compound; case; functional; remark; titanium 2p3/2 core-electron binding energy shift (ΔCEBE) from the same level in the substrate [eV]
pristine (001) facet of C54-type TiSi2; "surface Ti atom (bonded to H and 8 Si, and to Ge of the adsorbate; level with the adsorbate-free surface's top heavy atom; one of 2 alike) beside intact adsorbed GeH4, surface concentration Γ = 0.64 nm⁻²"; PBEsol ΔSCF on r2SCAN+rVV10 geometries; "its lab check passed, but had no case like this; the thin slab distorts; the surface is metastable, as it has a lower form; partly dissociated, with a bond stretched by over 18%; at best metastable, as a reacted form is lower"; 0.55